* monoclinic MnBrCl [C2/m]: r2SCAN+rVV10 density 3.83 g/cm³, energy above competing phases 3 meV/atom
* hexagonal KLi5Nb6O12 [P-6m2]: r2SCAN density 5.68 g/cm³, energy above competing phases 9 meV/atom, cohesive energy 5.95 eV/atom
* cubic CaIrInH6 [F-43m]: PBEsol density 5.74 g/cm³, states at Fermi level 0.02 per eV per atom
* tetragonal Y2Th2Ni8H [P-4m2], no spin: r2SCAN density 8.95 g/cm³, cohesive energy 4.93 eV/atom, states at Fermi level 0.647 per eV per atom
* monoclinic La2W3O12 [C2/c]: r2SCAN density 6.56 g/cm³, energy above competing phases -4 meV/atom, cohesive energy 6.74 eV/atom; vs observed: density 6570 kg/m³
* monoclinic TlSbO3 [C2/m]: r2SCAN+rVV10 density 6.76 g/cm³, energy above competing phases 13 meV/atom, cohesive energy 4.15 eV/atom
* orthorhombic Li2MgGeSe4 [Pmn21]: r2SCAN+rVV10 density 3.71 g/cm³, energy above competing phases 1 meV/atom, cohesive energy 3.53 eV/atom; vs observed: Li2MgGeSe4 (orthorhombic): density 3.686 g/cm³ (single crystal, 153 K, calculated from X-ray cell)
* cubic HfTa [Pm-3m]: PBE density 14.87 g/cm³, energy above competing phases 200 meV/atom, cohesive energy 7.07 eV/atom, states at Fermi level 2.06 per eV per atom
* rhombohedral Li2HfTeO6 [R3]: r2SCAN density 6.52 g/cm³, energy above competing phases -10 meV/atom, cohesive energy 5.21 eV/atom
* tetragonal Hf3Rh4Cd2 [I4/mmm]: r2SCAN+rVV10 density 12.55 g/cm³, energy above competing phases 7 meV/atom, cohesive energy 5.85 eV/atom, states at Fermi level 0.45 per eV per atom
* Cu2ZnI4 [I-4]: r2SCAN density 5.32 g/cm³, energy above competing phases 14 meV/atom, cohesive energy 2.45 eV/atom
* monoclinic LiCo3O6 [C2/m]: r2SCAN+U density 4.71 g/cm³, energy above competing phases 83 meV/atom
* tetragonal Ta5Si3: r2SCAN+rVV10 density 13.09 g/cm³, energy above competing phases 52 meV/atom, cohesive energy 7.65 eV/atom, states at Fermi level 0.42 per eV per atom; vs observed: density 13.3 g/cm³ (β, Si3W5 type)
* orthorhombic Si2(CN2)N2 [Aea2]: r2SCAN density 2.24 g/cm³, energy above competing phases 84 meV/atom, cohesive energy 5.92 eV/atom
* Li3SrAlS4 [I222]: PBE density 2.40 g/cm³, energy above competing phases 76 meV/atom, cohesive energy 3.89 eV/atom
* trigonal AsTeI [P3m1]: vdW-DF3-opt2 density 5.80 g/cm³, energy above competing phases -42 meV/atom